compound	symmetry	method	result
hexagonal sodium zinc oxide (Na6ZnO4)	P6_3mc	HSE	net magnetic moment 0.00 μB/atom
monoclinic intermetallic LaNi2In2	C2/m	r²SCAN	formation energy -0.45 eV/atom
tetragonal magnesium mercury telluride (MgHg4Te5)	I-4m2	r²SCAN	volume 35.0 Å³/atom
CrB-type ScSi	-	r²SCAN	spin polarisation of the current, negative for the minority spin 0.00 %; lowest plasma frequency of any direction 2.37 eV; highest plasma frequency of any direction 5.92 eV; resistivity times mean free path 14.9 10⁻¹⁶ Ω m²; resistivity times mean free path, along the best axis 7.0 10⁻¹⁶ Ω m²; resistivity times mean free path, along the worst axis 41.7 10⁻¹⁶ Ω m²